Computed values

the gas-phase dissociative ionization e⁻ + Ni(CO)2(NH3) → Ni(CO)(NH3) + CO⁺ + 2 e⁻ was studied in B2GP-PLYP-D3(BJ)//ωB97X-D3(BJ) (remark: not checked against measurements), where its 0 K thermochemical limit for the reaction equals 15.42 eV.
Within r2SCAN ΔSCF on r2SCAN+rVV10 geometries, a Zr atom (bonded to 4 N, and to O of the surface) of intact adsorbed Zr(NEtMe)4 on clean MgO(100) (coverage 0.71 per nm²) (remark: its lab check passed, but had no case like this; its calibration, in a metal, may not carry over; less sure for a transition metal in a compound) is found to have a Zr 3d5/2 binding energy (referenced to the vacuum level of the adsorbate-free surface, calibrated to one measured line) of 185.18 eV.
heavily doped SiGe (F-43m) with 0.926% substitution of Si by Bi ([Bi] = 2.2×10²⁰ cm⁻³) (ordered alloy, periodic array of neutral dopants, at the undoped r2SCAN lattice, no spin-orbit coupling) was studied in LAK on r2SCAN geometries (remark: the same calculation in HSE06 missed its lab check), where its optical effective mass of electrons m*_opt equals 0.321 m_0 and its unscreened free-carrier plasma energy equals 0.966 eV.
a single gas-phase pair of neutral B and N atoms (lowest electronic state found, classical scattering by the repulsive part of the potential, by centre-of-mass energy) was studied in scalar-relativistic CCSD(T) (remark: not checked against measurements), where its σMT(E = 100 eV) equals 1.13 Å² and its σMT(E = 300 eV) equals 0.503 Å².